L12 FePd3 [Pm-3m] was studied in DFT-PBEsol (remark: doubtful), where its avg. Fermi velocity vF equals 2.740 10⁵ m/s.